Simulation summary

Compound	Symmetry	System	Theory	Result
Cr1 Fe1 Ir1 O6	P-31c	evaluated at temperature T = 300 K	r2SCAN+U	phononic part of the thermal conductivity for heat flow along the crystallographic a axis 5.7 W m-1 K-1; κ_ph ∥ b 5.7 W m-1 K-1; lattice thermal conductivity along [001] 6.0 W m-1 K-1
pirquitasite (silver zinc tin sulfide)	I-4	-	r2SCAN meta-GGA	VBM shift per unit temperature at 300 K excluding lattice expansion -0.04 meV/K; zero-point shift ΔE_VBM without lattice expansion 31 meV; fixed-lattice ΔE_VBM(300 K) 9 meV